Task: estimate the BEEF-vdW result for MnCoCuNi (Pmmm) (remark: doubtful).
Answer: mixing enthalpy with respect to P4/mmm MnCo2Ni and P4/mmm MnCu2Ni 25.38 meV atom⁻¹